Computed values

At the DFT-HSE06 level, the Zn_In–Ge_In complex in bixbyite indium(III) oxide in Ia-3 (charge +1, spin 1/2, on the In site with 6 O at a mean 2.18 Å and the In site with 6 O at a mean 2.19 Å, about C1 symmetry, nucleus: In with 6 O at 2.11 to 2.27 Å, 2.27 Å from the atom with the most spin) (remark: a lower, rearranged state exists; the isotropic part lacks core polarization) shows a ¹¹⁵In isotropic hyperfine constant of -84.3 MHz and a ¹¹⁵In anisotropic HF coupling A_aniso (A∥ = A_iso + 2A_aniso) of -1.48 MHz.
At the DFT-HSE06 level, the v_P–Sn_In complex in zinc-blende indium phosphide in F-43m (charge +1, spin 1/2, about Cs symmetry, nucleus: In with 4 P at 2.55 to 2.58 Å, 4.22 Å from the atom with the most spin, mean of 2 alike) (remark: this charge is never the stable one; the isotropic part lacks core polarization) shows a ¹¹⁵In isotropic hyperfine constant of 85.8 MHz and a ¹¹⁵In anisotropic HF coupling A_aniso (A∥ = A_iso + 2A_aniso) of 5.35 MHz.